DFT-r2SCAN gives a sheet of VWSe4 (on the lattice of NbWSe4) a density of states within about 0.2 eV of the Fermi level of 0.512 states/eV per atom.
rVV10 gives ZrTaW$_{2}$N$_{4}$ (#166) (remark: doubtful: it includes the strain energy of another functional's geometry) an energy of formation of -0.52 eV per atom.
PET-OMat-S (machine-learned potential) predicts that β-quartz SiO$_{2}$ (+1% (0001) biaxial strain) has an energy relative to the unstrained cell of 1.293 meV/atom and a mean in-plane stress, positive in tension of 1.490 GPa.
DFT (LDA) predicts that Ge$_{2}$Si$_{5}$C$_{5}$ (#8) (external pressure of 4 GPa) has a volume of 12.3 Å³ per atom.
optB86b-vdW predicts that RbO (#71) has a theoretical smallest direct gap of 1.764 eV.
DFT-r2SCAN gives Sc$_{4}$HfGeSi$_{2}$O$_{14}$ (#8) (in the unit cell of In$_{4}$HfGeSi$_{2}$O$_{14}$) (remark: doubtful) a hole mass (harmonic mean over directions) of 4.554 m_e.
DFT-PBE gives CdZn5S4Se2 (P3m1) (+0.8% uniaxial strain along [1-100]) a hole mass (harmonic mean over directions) of 0.350 m_e, an energy relative to the unstrained cell of 0.263 meV/atom and a uniaxial stress, positive in tension of 0.585 GPa.
LAK predicts that Sr$_{2}$ZrFeO$_{6}$ (#225) has a volume of 12.5 Å³ per atom.